DFT results

crystal, space group, theory, density of electronic states g(E) within roughly 0.2 eV on either side of the Fermi level [states/eV per atom]
Ga₂BC₂, "I4/mmm, No. 139", r2SCAN+SOC, 0.145